{"formula": "In₇P₂As₂Sb₃", "sg": "I4̄m2, No. 119", "case": "S incorporated on the Sb sublattice (site 1 of 2), 1 in every 6 substituted", "xc": "r2SCAN+SOC", "substitution energy E_sub [eV]": -0.2}
{"formula": "TlFe₂Se₂", "sg": "I4/mmm, No. 139", "case": "Zn incorporated on the Fe sublattice, 1 in every 10 substituted", "xc": "MACE-MPA-0 (machine-learned potential)", "substitution energy E_sub [eV]": -0.2}
{"formula": "Pt₂Ta₂ZrSe₁₀", "sg": "P3m1, No. 156", "case": "Sb incorporated on the Pt sublattice (site 2 of 2), 1 in every 6 substituted", "xc": "r2SCAN+D3(BJ)", "substitution energy E_sub [eV]": 1.0}
{"formula": "Ga₄AuPt₃Sr₂", "sg": "C222, No. 21", "case": "Al incorporated on the Ga sublattice (site 2 of 3), 1 in every 12 substituted", "xc": "BEEF-vdW", "remark": "doubtful: it includes the strain energy of another functional's geometry", "substitution energy E_sub [eV]": -0.3}
{"formula": "wurtz-kesterite ZnLi₂GeSe₄", "case": "Pb incorporated on the Li sublattice (site 1 of 2), 1 in every 8 substituted", "xc": "WC", "remark": "doubtful: it includes the strain energy of another functional's geometry", "substitution energy E_sub [eV]": 2.3}
{"formula": "In2B5N7", "sg": "Cm", "case": "Al substituting for B (site 4 of 5), 1 in 15", "xc": "r2SCAN+rVV10", "substitution energy E_sub [eV]": -0.8}
{"formula": "Hf3ZrRh2", "sg": "P4mm", "case": "V substituting for Hf (next to 5 Hf, 4 Rh and 4 Zr), 1 in 12", "xc": "hybrid DFT (HSE06)", "substitution energy E_sub [eV]": 1.0}
{"formula": "PdCs₂Sb₂", "sg": "C2/c, No. 15", "case": "Ag incorporated on the Pd sublattice, 1 in every 6 substituted", "xc": "DFT (PBEsol)", "substitution energy E_sub [eV]": 0.9}
{"formula": "Hg₅CdTe₆", "sg": "P1, No. 1", "case": "Au incorporated on the Hg sublattice (site 3 of 5), 1 in every 10 substituted", "xc": "TM", "remark": "doubtful: it includes the strain energy of another functional's geometry", "substitution energy E_sub [eV]": 0.8}
{"formula": "SnHf₂S₃Se₃", "sg": "P3m1, No. 156", "case": "In incorporated on the Sn sublattice, 1 in every 4 substituted", "xc": "r2SCAN+D3(BJ)", "substitution energy E_sub [eV]": 0.5}
{"formula": "ordered Hf₀.₅Zr₀.₂₅Ti₀.₂₅O₂", "sg": "P4̄2m, No. 111", "case": "vanadium incorporated on the Ti sublattice, 1 in every 4 substituted", "xc": "hybrid DFT (HSE06)", "substitution energy E_sub [eV]": 2.0}
{"formula": "delafossite silver indium oxide", "sg": "R3̄m, No. 166", "case": "Li incorporated on the Ag sublattice, 1 in every 7 substituted", "xc": "hybrid DFT (HSE06)", "substitution energy E_sub [eV]": -2.3}
{"formula": "monoclinic lanthanum niobate", "case": "Au incorporated on the Nb sublattice, 1 in every 4 substituted", "xc": "vdW-DF2", "remark": "doubtful: it includes the strain energy of another functional's geometry", "substitution energy E_sub [eV]": 13.2}
{"formula": "Ag₂TeSe₄", "sg": "Pbam, No. 55", "case": "Nb incorporated on the Te sublattice, 1 in every 4 substituted", "xc": "hybrid DFT (HSE06)", "remark": "doubtful: it includes the strain energy of another functional's geometry", "substitution energy E_sub [eV]": -2.5}
{"formula": "Sn₂TaSSe₅", "sg": "P3m1, No. 156", "case": "Sb incorporated on the Sn sublattice (next to 6 Se), 1 in every 8 substituted", "xc": "HSE06+D3(BJ)", "remark": "doubtful: it includes the strain energy of another functional's geometry", "substitution energy E_sub [eV]": 1.1}
{"formula": "VNbTa₂N₄", "sg": "P6̄m2, No. 187", "case": "Fe incorporated on the vanadium sublattice, 1 in every 4 substituted", "xc": "r2SCAN+rVV10", "substitution energy E_sub [eV]": 2.9}
{"formula": "Sn₄IrRuCa₂", "sg": "Amm2, No. 38", "case": "Cu incorporated on the Ir sublattice, 1 in every 4 substituted", "xc": "hybrid DFT (HSE06)", "substitution energy E_sub [eV]": 1.1}
{"formula": "Au", "sg": "Im-3m", "case": "Sc substituting for Au, 1 in 32", "xc": "hybrid DFT (HSE06)", "remark": "doubtful", "substitution energy E_sub [eV]": -2.5}
{"formula": "Zr₆C₅", "sg": "C2/m, No. 12", "case": "N incorporated on the C sublattice (site 1 of 3), 1 in every 15 substituted", "xc": "DFT (r2SCAN)", "substitution energy E_sub [eV]": -2.0}
{"formula": "Ir5Sn7", "sg": "I4mm", "case": "Ru substituting for Ir (9-fold site), 1 in 15", "xc": "DFT (PBEsol)", "substitution energy E_sub [eV]": 0.3}
{"formula": "Sn3Ge3Si2", "sg": "Pm", "case": "Sb substituting for Sn (next to 1 Ge, 1 Si and 2 Sn), 1 in 12", "xc": "DFT (PBEsol)", "remark": "doubtful", "substitution energy E_sub [eV]": 0.2}
{"formula": "L21 AlCo₂Ti", "case": "Hf incorporated on the Co sublattice, 1 in every 16 substituted", "xc": "r2SCAN+rVV10", "remark": "doubtful", "substitution energy E_sub [eV]": 2.9}
{"formula": "Ga₂Zn₃Ge₃N₈", "sg": "Cmm2, No. 35", "case": "Bi incorporated on the Ge sublattice (site 2 of 2), 1 in every 6 substituted", "xc": "r2SCAN+SOC", "substitution energy E_sub [eV]": 4.4}
{"formula": "Ag₃Pt", "sg": "Pm3̄m, No. 221", "case": "Au incorporated on the Pt sublattice, 1 in every 8 substituted", "xc": "AM05", "substitution energy E_sub [eV]": -0.4}
{"formula": "Sn₂Ir", "sg": "Fm3̄m, No. 225", "case": "Bi incorporated on the Sn sublattice, 1 in every 16 substituted", "xc": "DFT (PBEsol)", "substitution energy E_sub [eV]": 0.6}
{"formula": "perovskite strontium hafnium sulfide", "sg": "Pnma, No. 62", "case": "Sc incorporated on the Sr sublattice, 1 in every 8 substituted", "xc": "MACE-MPA-0 (machine-learned potential)", "substitution energy E_sub [eV]": 1.1}
{"formula": "HfTa2Nb2C5", "sg": "R-3m", "case": "W substituting for Ta, 1 in 8", "xc": "DFT (r2SCAN)", "substitution energy E_sub [eV]": 1.9}
{"formula": "AlWO₄", "sg": "C2/m, No. 12", "case": "Bi incorporated on the W sublattice, 1 in every 8 substituted", "xc": "rev-vdW-DF2", "remark": "doubtful: it includes the strain energy of another functional's geometry", "substitution energy E_sub [eV]": 5.3}
{"formula": "ordered Mg₀.₂₅Zn₀.₇₅S", "sg": "I4̄2m, No. 121", "case": "Se incorporated on the S sublattice, 1 in every 16 substituted", "xc": "MACE-MPA-0 (machine-learned potential)", "substitution energy E_sub [eV]": 0.3}
{"formula": "AgPt₂Y₅", "sg": "Fmmm, No. 69", "case": "Ir incorporated on the Pt sublattice, 1 in every 8 substituted", "xc": "DFT (r2SCAN)", "substitution energy E_sub [eV]": 0.6}
{"formula": "ordered K₀.₅Na₀.₅TaO₃", "sg": "Fm3̄m, No. 225", "case": "Cs incorporated on the K sublattice, 1 in every 4 substituted", "xc": "DFT (r2SCAN)", "substitution energy E_sub [eV]": 1.8}
{"formula": "Nb13Rh3", "sg": "Amm2", "case": "Au substituting for Rh (next to 12 Nb and 2 Rh), 1 in 6", "xc": "hybrid DFT (HSE06)", "substitution energy E_sub [eV]": 1.0}